HSE06@PBE gives W2SSe3 [P-6m2] a calculated band gap of 0.96 eV.

BLYP predicts that Fe3CoB4 [Pm] has a net moment of 0.42 μB/atom.